Computed values

(101) surface of α-cristobalite SiO2 with 4.9 Q³ silanols/nm², band of the antisymmetric Si-O stretch of O bonded to C and Si (mixed with the skeletal bend at Si bonded to C and three O; 2 modes per cell) at the reacting site after the step O-H* + Si(nPr)(OMe)3 → O-Si(nPr)(OMe)2* + MeOH, 1.6 nm² cell by r2SCAN+rVV10 (remark: such values missed their lab check in r2SCAN+rVV10; the product may have lower forms) -> lowest harmonic frequency in the band 799 cm^-1, harmonic frequency ω of the band's highest-frequency mode 824 cm^-1